{"formula": "zinc-blende SiC", "xc": "GGA-PBEsol", "incompressibility [GPa]": 221, "measured": "bulk modulus = 225 GPa (β (3C), 298 K, from elastic constants)"}
{"formula": "LaYO3", "sg": "P3m1", "case": "-0.5% biaxial strain in the (10-10) plane", "xc": "SevenNet-l3i5+D3(BJ) (machine-learned potential)", "remark": "without LO-TO splitting", "top zone-centre optical mode [cm-1]": 485}
{"formula": "TaNbCo6", "sg": "P4/mmm, tetragonal", "case": "+0.8% strain applied along the [001] axis", "xc": "PW91", "DOS within ~0.2 eV of EF [states/eV per atom]": 1.058}
{"formula": "Cd2Zn2S3Se", "sg": "P3m1", "case": "+3.6% uniaxial strain along [1-100]", "xc": "GGA-PBEsol", "hole effective mass (harmonic mean over directions) [m0]": 0.329, "strain energy per atom [meV atom⁻¹]": 5.153, "axial stress under uniaxial loading (tensile positive) [GPa]": 2.165}
{"formula": "In3AlO6", "sg": "R3", "case": "-1.6% biaxial strain in the (0001) plane", "xc": "DFT-LDA", "remark": "doubtful", "hole effective mass (harmonic mean over directions) [m0]": 2.525}
{"formula": "HfZrN2", "sg": "P-6m2", "case": "-3% uniaxial strain along [0001]", "xc": "GGA-PBEsol", "theoretical electronic band gap [eV]": 0.00}
{"formula": "NbSnPtS6", "sg": "Cm", "case": "-1.6% biaxial strain in the (010) plane", "xc": "PBE+D3(BJ)", "d_max from Nb to its first coordination shell [Å]": 2.611, "strain perpendicular to the (010) plane [%]": 0.639}
{"formula": "MgZnTe2", "sg": "Cm, monoclinic", "xc": "HSE06@PBE", "theoretical Eg (direct) [eV]": 2.395}
{"formula": "ScReC2", "sg": "P6_3/mmc, hexagonal", "xc": "PET-OMat-S (machine-learned potential)", "ΔHf [eV atom⁻¹]": -0.39}
{"formula": "Cd2MgS3", "sg": "P3m1", "xc": "GGA-PBEsol", "static εr": 8.5}
{"formula": "Hf2Zr2TiSe10", "sg": "R-3m", "xc": "HSE06 hybrid DFT", "theoretical electronic band gap [eV]": 0.00}
{"formula": "α-NaOH", "case": "-1.5% strain applied along the [100] axis", "xc": "revPBE+D3(BJ)", "conduction-band effective mass [m0]": 0.52}
{"formula": "LuPtSn", "sg": "P-62m, hexagonal", "case": "+1% equibiaxial strain in (0001)", "xc": "r2SCAN meta-GGA", "DOS within ~0.2 eV of EF [states/eV per atom]": 0.320, "strain energy per atom [meV atom⁻¹]": 2.187, "average in-plane stress (σxx + σyy)/2 (tensile > 0) [GPa]": 1.608}
{"formula": "Pb2LaNbO6", "sg": "Pmm2", "case": "-3% uniaxial strain along [001], other dimensions held", "xc": "GGA-PBE", "theoretical Eg (direct) [eV]": 2.123}
{"formula": "Pb2ZrTiO6", "sg": "Pmm2, orthorhombic", "case": "+2.25% shear deformation between [100] and [001]", "xc": "MACE-MPA-0 (machine-learned potential)", "strain energy per atom [meV atom⁻¹]": 0.407, "stress in shear [GPa]": 0.430}
{"formula": "MoW3S8", "sg": "Imm2, orthorhombic", "xc": "PBE+D3(BJ)", "lattice parameter along the a axis [Å]": 3.153, "cell parameter along the b axis [Å]": 24.23, "cell length c [Å]": 5.461, "ρ [g/cc]": 7.198, "average nearest-neighbor distance [Å]": 2.404, "shortest Mo nearest-neighbour distance [Å]": 2.401}
{"formula": "InGaS2", "sg": "R3m, rhombohedral", "case": "+2% (0001) biaxial strain, out-of-plane dimension fixed", "xc": "PBE+D3(BJ)", "minimum optical phonon frequency ω_min at the Γ point (imaginary modes negative) [cm-1]": 55.41}
{"formula": "WMoS4", "case": "isolated sheet, both in-plane lattice constants changed by +1.5%", "xc": "DFT-LDA", "remark": "without LO-TO splitting", "top zone-centre optical mode [cm-1]": 458}
{"formula": "AlN", "sg": "P6_3/mmc, hexagonal", "xc": "DFT-LDA", "remark": "doubtful: it includes the strain energy of another functional's geometry", "ΔHf [eV atom⁻¹]": -1.51, "measured": "AlN (hexagonal, P63mc): formation enthalpy = -318 kJ/mol (298 K)"}
{"formula": "LiFeHf2O6", "sg": "Pmm2, orthorhombic", "case": "pressure: 8 GPa", "xc": "GGA-PBEsol", "net spin moment [μ_B/atom]": 0.50}
{"formula": "InF3", "sg": "P-3m1", "case": "on the lattice of LuF3", "xc": "HSE06 hybrid DFT", "theoretical electronic band gap [eV]": 5.29, "measured": "unstrained InF3 (R-3c): band gap = 8.2 eV"}
{"formula": "B2 CsAu", "xc": "GGA-PBE", "Voigt–Reuss–Hill shear modulus [GPa]": 7.94, "VRH-averaged elastic modulus E [GPa]": 19.53, "stiffness matrix element C11 [GPa]": 19.69, "stiffness matrix element C12 [GPa]": 8.26, "stiffness matrix element C44 [GPa]": 9.90}
{"formula": "Sr2HfSnO6", "sg": "P4/m, tetragonal", "xc": "GGA-PBEsol", "V/N [Å³/atom]": 13.4}
{"formula": "PdFe2", "sg": "C2/m, monoclinic", "xc": "revTPSS", "remark": "not the ground state", "net spin moment [μ_B/atom]": 0.00}